Computed values

crystal & space group & observed & theory & refractive index (RI) & optical birefringence \\
\hline
orthorhombic calcium titanium oxide & #62 & refractive index = 2.34 (perovskite, mean index), size of the birefringence = 0.017 (perovskite, at 589 nm) & r2SCAN, of the electrons alone, at long wavelengths & 2.375 & 0.014 \\
Cs2Na3(CN2)2(N3) & Cm & - & r2SCAN, of the electrons alone, at long wavelengths & 1.641 & 0.095 \\
LiNaSb$_2$Te$_4$ & #166 & - & r2SCAN, of the electrons alone, at long wavelengths & 3.907 & 1.298 \\
sodium hexafluoroarsenate (NaAsF$_6$) & #146 & - & r2SCAN, of the electrons alone, at long wavelengths & 1.322 & 0.002 \\
orthorhombic germanium monosulfide & - & refractive index = 3.267 (at 589 nm) & r2SCAN, of the electrons alone, at long wavelengths & 3.060 & 0.127 \\
RhAgS$_2$ & #160 & - & r2SCAN, of the electrons alone, at long wavelengths & 3.809 & 0.173 \\
Cs2ZrSeCl4 & P4/mmm & - & r2SCAN, of the electrons alone, at long wavelengths & 1.830 & 0.524 \\
Ti$_2$RbN$_3$ & #164 & - & r2SCAN, of the electrons alone, at long wavelengths & 3.108 & 1.002 \\
KNbO3 & Pnma & KNbO3 (Amm2): refractive index = 2.33 (at 633 nm); KNbO3 (orthorhombic, Amm2): size of the birefringence = 0.1323 (single crystal, at 1064 nm) & PBEsol, of the electrons alone, at long wavelengths & 2.383 & 0.049 \\
TaLiN$_2$ & #141 & - & r2SCAN, of the electrons alone, at long wavelengths & 3.150 & 0.308 \\
PaO$_5$I & #33 & - & r2SCAN, of the electrons alone, at long wavelengths & 2.310 & 0.146 \\
MoPoTe & #62 & - & r2SCAN, of the electrons alone, at long wavelengths & 3.943 & 1.592 \\
PaYBa$_2$O$_6$ & #225 & - & r2SCAN, of the electrons alone, at long wavelengths & 2.010 & 0.000 \\
tin(II) fluoride (SnF$_2$) & #43 & - & r2SCAN, of the electrons alone, at long wavelengths & 1.754 & 0.181 \\
rhombohedral Sr₃LuP₃O₁₂ & R3c & - & r2SCAN, of the electrons alone, at long wavelengths & 1.659 & 0.008 \\
Ca2LuSbO6 & P21/c & - & r2SCAN, of the electrons alone, at long wavelengths & 1.940 & 0.017 \\
Mg$_2$NaRbF$_6$ & #36 & - & r2SCAN, of the electrons alone, at long wavelengths & 1.417 & 0.001 \\
LiLuZnF6 & P312 & - & r2SCAN, of the electrons alone, at long wavelengths & 1.510 & 0.006 \\
LAO (LaAlO$_3$) & #74 & LaAlO3 (R-3c): refractive index = 2 (single crystal, at 611 nm) & r2SCAN, of the electrons alone, at long wavelengths & 2.098 & 0.017 \\
samarium vanadate (SmVO$_4$) & #88 & - & r2SCAN, of the electrons alone, at long wavelengths & 2.135 & 0.086 \\
PdZnBi$_2$O$_6$ & #14 & - & PBEsol, of the electrons alone, at long wavelengths & 3.248 & 0.270 \\
dipotassium molybdate (K$_2$MoO$_4$) & #62 & - & r2SCAN, of the electrons alone, at long wavelengths & 1.598 & 0.015 \\
calcium metatantalate (CaTa$_2$O$_6$) & #162 & - & HSE06, of the electrons alone, at long wavelengths & 1.924 & 0.295 \\
M'-LuTaO4 & P2/c & - & r2SCAN, of the electrons alone, at long wavelengths & 2.099 & 0.082 \\